Calculations on hexagonal Y$_5$Sn$_3$ [P6$_3$/mcm, no. 193] with GGA-PBE yield a magnetic moment per atom of 0.00 Bohr magnetons per atom.

Calculations on orthorhombic rubidium tetrathiotungstate (Rb$_2$WS$_4$) [Ama2, no. 40] with r2SCAN+rVV10 yield a density ρ of 3.56 g/cc, an energy relative to competing phases of 53 meV/atom and a cohesion energy of 4.31 eV atom⁻¹.

Calculations on tetragonal Li$_5$OCl$_3$ [P4/nmm, no. 129] (spin-unpolarized) with r2SCAN meta-GGA yield a density ρ of 2.06 g/cc and a cohesion energy of 3.65 eV atom⁻¹.

Calculations on KLuHgTe3 [R3m] with HSE06 hybrid DFT yield a calculated E$_g$^dir of 1.43 eV.

With r2SCAN+D4, we obtain for rhombohedral (POBr$_3$)(P$_4$O$_9$) [R3m, no. 160] a magnetic moment per atom of 0.00 Bohr magnetons per atom.

With r2SCAN+rVV10, we obtain for CsSmS2 [P63/mmc] (remark: 4f moments left out) a magnetic moment per atom of 0.00 Bohr magnetons per atom.

With GGA-PBE, we obtain for rhombohedral nickel fluoride (NiF$_2$) [R$\bar{3}$m, no. 166] a density ρ of 3.86 g/cc, an energy relative to competing phases of 69 meV/atom and a cohesion energy of 4.00 eV atom⁻¹. In experiments on NiF2 (P42/mnm), the density is 4.72 g/cm³ (pycnometry in benzene) and the cohesive energy is 4.26 eV per atom (heats of formation).

Calculations on monoclinic ordered Hg$_{0.2}$Cd$_{0.8}$O [C2, no. 5] with r2SCAN meta-GGA yield an average volume per atom of 13.7 Å3/atom.

With GGA-PBEsol, we obtain for monoclinic Co$_3$GeSi$_2$ [P2$_1$, no. 4] an average volume per atom of 11.0 Å3/atom.

With r2SCAN+D4, we obtain for hexagonal Hg$_3$AsSe$_4$Br [P6$_3$mc, no. 186] a heat of formation of -0.30 eV atom⁻¹.

Calculations on orthorhombic Cs$_3$Co$_2$O$_5$ [P2$_1$2$_1$2$_1$, no. 19] with HSE06 hybrid DFT yield an average volume per atom of 20.8 Å3/atom.

Calculations on orthorhombic iron(II) chromate (FeCrO$_4$) [Cmmm, no. 65] with HSE06 hybrid DFT yield an electronic band gap at the HSE06 level of 0.00 eV.